DFT results

Task: estimate the HSE12s result for ScSnN in P-6m2.
Answer: atomic volume 17.4 Å^3/atom

Task: estimate the r²SCAN result for Bi2 Ca2 Cs1 Rb1 in No. 99 (remark: doubtful).
Answer: hole conductivity effective mass (directional harmonic mean) 2.404 mₑ

Task: estimate the PET-OMAD-S (machine-learned potential) result for Al3 As2 In2 P3 in No. 160.
Answer: atomic volume 23.3 Å^3/atom

Task: estimate the r²SCAN+rVV10 result for Bi1 S1 Sb1 Se2 in No. 156.
Answer: average electron effective mass 0.15 mₑ